DFT results

formula  symmetry  method  lattice constant a [angstrom]  lattice parameter b [angstrom]  lattice parameter c [angstrom]  mass per unit volume [g/cm3]  nearest-neighbor distance averaged over all atoms [angstrom]  average distance from C to its 2 nearest neighbors [angstrom]
YRe2SiC  Cmcm  PBEsol  3.920  10.82  7.230  10.86  2.196  1.940